When the reaction PH2* + H* → PH* + H2(g) (elimination from an adsorbed fragment; the group's H leaves with the other site's H, and its P atom bonds to that site) at two bonded surface atoms (Ga-PH2 and P-H) on otherwise clean GaP(110) (1.25 nm² cell) is calculated with HSE06-D3(BJ)//r2SCAN+rVV10 (remark: its k-points omit Γ, so the gap may be too wide; the surface rearranged as it relaxed), the theoretical pre-reaction bandgap of the thin slab with surface states included is 2.38 eV, the pre-reaction HOMO level of the slab relative to E_vac is -6.04 eV and the position of the initial slab's lowest empty electronic state relative to E_vac is -3.66 eV.